DFT results

r²SCAN with half a core hole predicts that an O atom (neighbours Ga at 1.83 Å (which has 4 O), Ga at 1.89 Å (4 O), In at 2.16 Å (6 O)) in amorphous InGaZnO$_4$ (pristine, quenched model 5, 1 eV broadening, energies calibrated against the measured ZnO peak) (remark: such values missed their lab check; a learned potential made the glass) has an O K-edge absorption onset at a cross section of 0.25 Mb of 532.31 eV, an O K-edge XAS centroid (528–548 eV) of 538.90 eV, an energy of the 1st of 4 peaks in the oxygen K-edge X-ray absorption spectrum of 533.7 eV, an E$_{peak}$ (O K-edge XAS, 2nd of 4 peaks) of 535.8 eV, a photon energy at the 3rd of 4 O K-edge absorption maxima of 538.5 eV and an O K-edge XANES peak energy (peak 4 of 4) of 545.9 eV.